DFT results

1. orthorhombic In8PCAs6 (Amm2), far pair: DFT (PBEsol) (remark: doubtful: the reference from which the result counts may be unsound) interaction energy of the pair (negative for attraction) -0.029 eV
2. triclinic Mg2Ta2O7 (P-1): DFT (PBEsol) volume 12.6 Å³/atom
3. rhombohedral LaPt4CuGa2 (R-3m), (11-20) surface, 10.6 Å film: DFT (r2SCAN) work function 4.45 eV
4. Nb2PtPd9 (P4/mmm), neutral Pt-on-Pd antisite (site 3 of 4), 24-atom cell, from the pure elements: MACE-MPA-0 (machine-learned potential) formation energy -0.41 eV